Computed values

Within PBEsol, the (11-20) Si2CGe surface (R3m) (6.9-Å-thick slab) (remark: doubtful: it includes the strain energy of another functional's geometry) is found to have a γ_surf of 0.74 J m-2. Within PBE, the (010) surface of Pt2GeSi (Pmc21) (12.2 Å film) is found to have a γ_surf of 1.60 J m-2. the (001) rock-salt chromium(II) telluride surface (8.6-Å-thick slab) was studied in BLYP (remark: doubtful: it includes the strain energy of another functional's geometry), where its γ_surf equals 0.11 J m-2. Within PBE, the (001) surface of Pt (Fm-3m) (9.8 Å film) (remark: doubtful: it includes the strain energy of another functional's geometry) is found to have a γ_surf of 1.81 J m-2. Experimentally, Pt (Fm-3m) has a mean surface energy of 2.28 J/m² (solid at melting point). the (111) molybdenum surface (4.6-Å-thick slab) was studied in PET-OMat-S (machine-learned potential), where its γ_surf equals 2.96 J m-2. As measured, Mo (Im-3m) has a mean surface energy of 1.96 J/m² (at melting point). the (110) TiAu4 surface (I4/m) (13.7-Å-thick slab) was studied in WC (remark: doubtful: it includes the strain energy of another functional's geometry), where its γ_surf equals 1.47 J m-2. Within PBE, the (001) fcc titanium surface (6.1-Å-thick slab) (remark: doubtful: it includes the strain energy of another functional's geometry) is found to have a γ_surf of 1.64 J m-2. As measured, Ti (phase not stated) has a mean surface energy of 1.69 J/m² (solid-vapor, at the melting point). Within r²SCAN, the (010) surface of HfZr5N6 (C2/m) (14.5 Å film) (remark: doubtful: it includes the strain energy of another functional's geometry) is found to have a γ_surf of 2.76 J m-2. the (10-10) hexagonal cadmium(II) telluride surface (P6_3mc) (7.9-Å-thick slab) was studied in PBE (remark: doubtful: it includes the strain energy of another functional's geometry), where its γ_surf equals 0.17 J m-2. The (110) surface of Y2Sc2InN5 (I4/mmm) (4.7 Å film) was studied in LDA (remark: doubtful: it includes the strain energy of another functional's geometry), where its γ_surf equals 1.23 J m-2. Within PET-OMAD-S (machine-learned potential), the (11-20) Si3C surface (R3m) (16.5-Å-thick slab) is found to have a γ_surf of 0.79 J m-2. the (11-20) MgCdZn2S4 surface (P3m1) (9.8-Å-thick slab) was studied in revPBE (remark: doubtful: it includes the strain energy of another functional's geometry), where its γ_surf equals 0.35 J m-2.